| Formula | Symmetry | System | Method | Remark | Result |
|---|---|---|---|---|---|
| ordered MoS0.5Se1.5 | - | 2D sheet, in-plane εxx = εyy = -0.8% | r²SCAN | - | average electron effective mass 0.53 m_0 |
| Ti4VN5 | R-3m, #166 | - | PET-OMat-S (machine-learned potential) | - | cell volume per atom 9 Å3/atom |
| MgZnSn4O10 | Amm2 | -2% biaxial strain in the (001) plane | r²SCAN | - | average electron effective mass 0.27 m_0 |
| ordered ZnS0.75Te0.25 | Cm, #8 | - | MACE-MPA-0 (machine-learned potential) | - | cell volume per atom 22 Å3/atom |
| ordered In0.5Al0.5Sb | R3m, #160 | - | GGA-PBEsol | - | calculated minimum vertical band gap 0.403 eV |
| K4HI3 | P4/mmm, #123 | in the unit cell of K4HBr3 | GGA-PBEsol | - | calculated VBM–CBM gap 3.6 eV |
| HfCo2Si | P4/mmm, #123 | [110] axis strained uniaxially by +1% | LAK | - | N(E) within ~0.2 eV of EF 0.529 states/eV per atom |
| Cu2WS2Se2 | - | 2D sheet, in-plane εxx = εyy = +0.8% | GGA-PBE | - | calculated minimum vertical band gap 1.762 eV |
| GaAl7As4Sb4 | Cm, #8 | -1.5% biaxial strain parallel to (100) | GGA-PBEsol | - | longest As–neighbour distance in the first coordination sphere 2.493 angstrom; out-of-plane strain normal to (100) 0.742 % |
| NaAgCl2 | R3m | - | HSE06@PBE | - | calculated VBM–CBM gap 3.5 eV |
| ordered AlAs0.5P0.5 | P3m1, #156 | -1.5% biaxial strain parallel to (10-10) | GFN1-xTB (tight binding) | without LO-TO splitting | highest phonon wavenumber at q = 0 (without LO–TO splitting) 406 1/cm |
| ordered Zr0.5Ti0.5Ge | Pmma, #51 | -2% biaxial strain parallel to (001) | GGA-PBEsol | - | N(E) within ~0.4 eV of EF 0.498 states/eV per atom; strain energy Es 11.74 meV/atom; mean biaxial stress (tension positive) -5.666 GPa |
| ordered Si1.5Ge0.5C | I-4m2, #119 | - | SCAN | - | N(E) within ~0.2 eV of EF 0.192 states/eV per atom |
| ordered AlP0.5Sb0.5 | P-4m2, #115 | [100] axis strained uniaxially by -2.4% | HSE | - | calculated VBM–CBM gap 1.0 eV |
| HfGeO4 | R-3m, #166 | - | r²SCAN | - | formation energy -2.4 eV atom⁻¹ |
| ordered Zr0.25Ti0.75O2 | Cmmm, #65 | shear strain of +4.5% between the [100] and [010] directions | RPBE | - | calculated VBM–CBM gap 1.9 eV |